DFT results

Formula & Space group & Case & Method & Theoretical energy gap [eV] \\
\hline
Hf₂W₂N₃ & Imm2, No. 44 & -3% biaxial strain in the (010) plane & GGA-PBEsol & 0.0 \\
TlCu₂InCl₆ & R-3, No. 148 & - & GW (G₀W₀@r²SCAN) & 2.8 \\